When substitutional Zr on the Hf site in monoclinic hafnium dioxide in #14 (uncharged) is calculated with GGA-PBEsol, the distance between Zr and its 7th closest O neighbour is 2.24 Å and the bond-stretching force constant k between Zr and its 7th closest O atom is 0.4 eV/Å². When baddeleyite (zirconium oxide) is calculated with HSE06, the dNN(Zr–O) is 2.05 Å, the bond-stretching force constant k between Zr and its nearest O neighbor is 6.0 eV/Å², the distance between Zr and its 2nd closest neighboring O atom is 2.07 Å, the k_stretch(Zr–O) for the 2nd closest O atom to Zr is 5.3 eV/Å², the separation between zirconium and its 3rd closest neighbouring oxygen atom is 2.15 Å and the Zr–O bond-stretching force constant k (3rd closest O atom) is 3.5 eV/Å². When Zr on In's site in ZnInGaO4 in R3m (ordered model, charge +1) is calculated with GGA-PBEsol (remark: its small supercell probably lowers the symmetry), the Zr–O distance to the 3 nearest O neighbors is 2.10 Å, the Zr–O stretching force constant for the 3 nearest O neighbors is 6.1 eV/Å², the Zr–O distance (4th to 6th nearest O atoms) is 2.19 Å, the k_stretch(Zr–O) for the 4th–6th nearest O is 2.2 eV/Å², the distance between Zr and its 7th closest O neighbour is 2.54 Å and the bond-stretching force constant k between Zr and its 7th closest O atom is -1.8 eV/Å².